Simulation summary

LAK gives a 2D form of BiSb3S3Te3 (remark: doubtful) an ionisation energy of 4.96 eV. DFT-PBEsol gives a 2D form of ScSbSe2Te (in-plane strain: +1%, biaxial) (remark: doubtful) an ionisation energy of 4.79 eV. WC gives a 2D form of WTe2 (in-plane strain: +3%, biaxial) an ionisation energy of 4.95 eV. DFT-PBEsol gives a 2D form of ZrS2 an ionisation energy of 6.46 eV.